Simulation summary

Q: What does HSE06 hybrid DFT give for Cu4NiPt4(001) (I4/mmm) (film 3.7 angstroms in thickness) (remark: doubtful: it includes the strain energy of another functional's geometry)?
A: The surface energy is 1.6 J/m2.

Q: What does WC give for Ni2PtRu(110) (P4/mmm) (film 11.2 angstroms in thickness) (remark: doubtful: it includes the strain energy of another functional's geometry)?
A: The surface energy is 2.9 J/m2.

Q: What does SG4 give for PtTa5W4(110) (P4/mmm) (film 9.1 angstroms in thickness) (remark: doubtful: it includes the strain energy of another functional's geometry)?
A: The surface energy is 3.0 J/m2.

Task: estimate the r2SCAN meta-GGA result for AgLa5Zn4(110) (P4/mmm) (film 10.5 angstroms in thickness) (remark: doubtful: the cells may differ in a second way, such as a distortion that only some of them made, so their differences needn't come from the stated change).
Answer: surface energy 0.8 J/m2

Task: estimate the r2SCAN meta-GGA result for Mg2Te3Zn(010) (Cc) (film 20.1 angstroms in thickness).
Answer: surface energy 0.3 J/m2

Q: What does HSE06 hybrid DFT give for V2W(10-10) (P-3m1) (film 14.7 angstroms in thickness) (remark: doubtful: it includes the strain energy of another functional's geometry)?
A: The surface energy is 3.1 J/m2.

Q: What does r²SCAN+SOC give for AgCuLa2(100) (Pmn21) (film 4.7 angstroms in thickness) (remark: doubtful: it includes the strain energy of another functional's geometry)?
A: The surface energy is 0.9 J/m2.

Task: estimate the r2SCAN meta-GGA result for the (010) surface of K2Ti2O5 (C2/m) (7.5 Å film).
Answer: surface energy 0.6 J/m2

Q: What does DFT (PBEsol) give for the (100) surface of Zr2Ni2Sn (P42/mnm) (7.0 Å film)?
A: The surface energy is 2.1 J/m2.

Q: What does PET-OMat-S (machine-learned potential) give for the (110) surface of Fe5PtPdNi3 (P4mm) (3.7 Å film)?
A: The surface energy is 2.2 J/m2.

Q: What does DFT (PBEsol) give for Cu2InLaO4(11-20) (P-3m1) (film 3.6 angstroms in thickness)?
A: The surface energy is 0.5 J/m2.

Task: estimate the r2SCAN meta-GGA result for Cu3NiSi2Sr2(11-20) (P3m1) (film 6.1 angstroms in thickness).
Answer: surface energy 1.2 J/m2

Q: What does r²SCAN+rVV10+SOC give for AuBa6Pt2(10-10) (P-31m) (film 13.7 angstroms in thickness) (remark: doubtful: it includes the strain energy of another functional's geometry)?
A: The surface energy is 0.6 J/m2.

Task: estimate the HSE06 hybrid DFT result for Se4V5(110) (I4/m) (film 19.5 angstroms in thickness) (remark: doubtful: it includes the strain energy of another functional's geometry).
Answer: surface energy 0.4 J/m2

Q: What does HSEsol give for In5NiRh4(110) (P4/mmm) (film 6.6 angstroms in thickness) (remark: doubtful: it includes the strain energy of another functional's geometry)?
A: The surface energy is 1.5 J/m2.

Task: estimate the r²SCAN+SOC result for the (010) surface of Ti5Sb (Cmmm) (19.5 Å film).
Answer: surface energy 2.3 J/m2

Q: What does DFT-LDA give for the (100) surface of YOs2Si2 (I4/mmm) (4.1 Å film) (remark: doubtful: it includes the strain energy of another functional's geometry)?
A: The surface energy is 2.6 J/m2.

Q: What does WC give for O5PbTi2(100) (Pmmn) (film 9.3 angstroms in thickness) (remark: doubtful: it includes the strain energy of another functional's geometry)?
A: The surface energy is 0.9 J/m2.

Task: estimate the r2SCAN meta-GGA result for the (100) surface of Rh3Pt (I4/mmm) (9.5 Å film).
Answer: surface energy 2.5 J/m2

Q: What does r²SCAN+rVV10 give for Si4TiV(001) (C2/m) (film 14.2 angstroms in thickness)?
A: The surface energy is 1.6 J/m2.

Task: estimate the DFT-LDA result for the (001) surface plane of thallium carbonate (Tl2CO3) (C2/m) (film 19.2 angstroms in thickness) (remark: doubtful: it includes the strain energy of another functional's geometry).
Answer: surface energy 0.2 J/m2

Task: estimate the vdW-DF2 result for BaIn2IrPd(100) (P4/nmm) (film 9.3 angstroms in thickness) (remark: doubtful: it includes the strain energy of another functional's geometry).
Answer: surface energy 0.5 J/m2

Q: What does PET-OMat-S (machine-learned potential) give for Cu2Pt(101) (I41/amd) (film 10.9 angstroms in thickness)?
A: The surface energy is 1.9 J/m2.

Task: estimate the r2SCAN meta-GGA result for the (001) surface plane of lithium hexafluorostannate (Li2SnF6) (P42/mnm) (film 4.6 angstroms in thickness).
Answer: surface energy 0.3 J/m2